First-principles data

r2SCAN+rVV10 run on Br6Na2Te in No. 148 finished: layer exfoliation energy = 10.7 meV/Å^2, per-atom exfoliation energy = 53 meV per atom, monolayer IP = 7.32 eV
r²SCAN run on Nb5P4Pd4 (110) in No. 87, top layer Pd, then NbP finished: isotropic surface stress f (tensile positive) = 1.2 N/m
r2SCAN with HSE06 band edges run on CoAs2 in P21/c, interstitial H, in the growth that favours it most finished: defect formation energy ΔHD,q (q = +1, EF = EV) = 1.23 eV, defect formation energy ΔHD,q (q = 0, EF = EV) = 1.50 eV
r2SCAN with HSE06 band edges run on Mg2CdS3 in Fdd2, interstitial H, in the growth that favours it most finished: ΔHf (EF = E_VBM + Eg/2) = 1.56 eV